iodine monobromide (IBr) [No. 63]; RS-DDH+SOC; theoretical E$_g$ (direct) 3.024 eV
In$_3$AuP$_2$Te$_2$ [No. 115]; r²SCAN; volume per atom 29.4 Å^3/atom
ordered GaTe$_{0.5}$S$_{0.5}$ [No. 186], +0.8% (0001) biaxial strain; HSE06+D3; volume per atom 27.1 Å^3/atom
AlGa$_2$As$_3$ [No. 20]; AM05; effective mass of electrons 0.06 mₑ
YSi2NbO8 [I-4m2]; sX-LDA; theoretical E$_g$ (direct) 4.205 eV
BiLaNa$_2$TeS$_3$ [No. 6], uniaxial strain ∥ [001]: +0.5%; r2SCAN0; theoretical band gap E$_g$ 3.25 eV
Si$_7$C$_5$ [No. 157]; TPSS; volume per atom 11.7 Å^3/atom
AuGaTe2 [P1], -0.5% biaxial strain in the (001) plane; rVV10; volume per atom 30.3 Å^3/atom